| Formula | Space group | Method | Result |
|---|---|---|---|
| monoclinic C$_{2}$H$_{4}$N$_{4}$O$_{3}$S | P2$_{1}$/c | r²SCAN+rVV10 | density-of-states mass of conduction electrons 1.6 m_e; electron effective density of states (Nc) at room temperature 5e+19 cm⁻³; energy of the next conduction band above the lowest one 0.27 eV; hole eff. mass 3.3 m_e; m*$_{DOS}$,h 3.4 m_e; effective density of states for holes at room temperature 1.6e+20 cm⁻³ |
| trigonal BaMnPuO$_{6}$ | P-31c | DFT-r2SCAN | density-of-states mass of conduction electrons 13 m_e; electron effective density of states (Nc) at room temperature 1.1e+21 cm⁻³; energy separation to the next conduction band of the same spin 0.00 eV; energy of the opposite-spin conduction band minimum above the CBM 0.63 eV; hole eff. mass 13 m_e; m*$_{DOS}$,h 12 m_e |